First-principles data

triclinic Er₆CoBr₁₀ in P-1 was studied in r²SCAN+rVV10, where its other spins edge below the valence band top equals 0.13 eV and its other spins edge above the conduction band bottom equals 0.80 eV.

Within r²SCAN+rVV10, α-(O₂)AuF₆ is found to have an other spins edge below the valence band top of 0.03 eV and an other spins edge above the conduction band bottom of 0.67 eV.

Within r²SCAN+U, KSr2NpCl8 in P2/m is found to have an other spins edge below the valence band top of 1.85 eV and an other spins edge above the conduction band bottom of 0.79 eV.

trigonal KSrCrBr₆ in P-31c was studied in r²SCAN+U+rVV10, where its other spins edge below the valence band top equals 0.03 eV and its other spins edge above the conduction band bottom equals 1.54 eV.